DFT results

compound  system  functional  remark  result
clean α-Al₂O₃(0001) surface  C atom (in C4H10Ga; bonded to 3 H and C; C-C 1.54 Å) of reacted GaEt3 (split into C4H10Ga (on Al and O) and C2H5 (on Al)), at a coverage of 0.73/nm²  r2SCAN ΔSCF on r2SCAN+rVV10 geometries  its lab check passed, but had no case like this; other products may be lower  C 1s XPS peak position on a binding-energy scale zeroed at the adsorbate-free surface's vacuum level and calibrated with one measured line 290.00 eV
adsorbate-free Al(111)  C atom (in C5MoO5; bonded to O and Mo; one of 5 alike) of the adsorbed product of the step Mo(CO)6 → Mo(CO)5* + CO*, at a coverage of 0.91/nm²  PBEsol ΔSCF on r2SCAN+rVV10 geometries  its lab check passed, but had no case like this; the product may have lower forms  C 1s BE (vs. EF, one-point calibration to experiment) 286.29 eV
fluorinated wurtzite ZnO(10-10), with 11.9 F per nm²  C atom (in CHO2; bonded to H and 2 O) of reacted HCOOH (split into CHO2 (on Zn) and H (on O)), at a coverage of 0.75/nm²  HSE06 ΔSCF on r2SCAN+rVV10 geometries  its lab check passed, but had no case like this; the surface is metastable, as it has a lower form; other products may be lower; less sure, as electrons probably drifted into a level that the hole pulls down  C 1s XPS peak position on a binding-energy scale zeroed at the adsorbate-free surface's vacuum level and calibrated with one measured line 295.60 eV
(101) surface of α-cristobalite SiO₂ with a single-silanol density of 4.9 nm⁻²  C atom (in C6H16MoN3; bonded to N and 3 C) of the adsorbed product of the step O-Mo(NtBu)2(NMe2)* → O-Mo(NtBu)(NMe2)(NH)* + Me2C=CH2 (earlier: Mo(NtBu)2(NMe2)2 binds at O-H and loses NMe2 as HNMe2), at a coverage of 0.61/nm²  HSE06 ΔSCF on r2SCAN+rVV10 geometries  its lab check passed, but had no case like this; the product may have lower forms  C 1s XPS peak position on a binding-energy scale zeroed at the adsorbate-free surface's vacuum level and calibrated with one measured line 291.73 eV
NH₂- and NH-covered beta-phase Si₃N₄(0001) (6.0 and 6.0 per nm², respectively)  C atom (in CH5GaN; bonded to 3 H and Ga) of the adsorbed product of the step N-GaMe2* + NH3 → N-GaMe(NH2)* + CH4 (earlier: GaMe3 binds at N-H and loses Me as CH4), at a coverage of 0.67/nm²  HSE06 ΔSCF on r2SCAN+rVV10 geometries  its lab check passed, but had no case like this; the product may have lower forms  C 1s XPS peak position on a binding-energy scale zeroed at the adsorbate-free surface's vacuum level and calibrated with one measured line 287.88 eV
gaseous bis(tert-butylimido)bis(dimethylamido)molybdenum (Mo(NtBu)2(NMe2)2)  C atom (bonded to 3 H and C; one of 6 alike), free molecule  r2SCAN ΔSCF on r2SCAN+rVV10 geometries  its lab check passed, but lacked some of these elements  C 1s photoelectron peak position on a vacuum-referenced binding-energy scale calibrated with one experimental line 289.88 eV; XPS chemical shift of C 1s vs. C bonded to 4 H in CH₄(g) -0.96 eV; C 1s CLS in the initial-state approximation, relative to C bonded to 4 H in an isolated CH₄ molecule 0.16 eV; screening term in ΔEB(C 1s) relative to C bound to 4 H in CH₄(g) -1.12 eV
bare TiN (100) substrate  C atom (bonded to 3 H and N; one of 2 alike) of intact adsorbed 1,3-dimethylimidazol-2-ylidene, at a coverage of 0.86/nm²  RPBE ΔSCF on r2SCAN+rVV10 geometries  its lab check passed, but had no case like this; the hole is probably overscreened in this small cell  C 1s BE (vs. EF, one-point calibration to experiment) 287.49 eV
adsorbate-free Mo(110)  C atom (in C3H7Si; bonded to 2 H, C and Si) of reacted Si(nPr)Cl3 (split into C3H7Si (on Mo) and 3 × Cl (on Mo)), at a coverage of 0.89/nm²  PBEsol ΔSCF on r2SCAN+rVV10 geometries  its lab check passed, but had no case like this; other products may be lower  C 1s BE (vs. EF, one-point calibration to experiment) 283.94 eV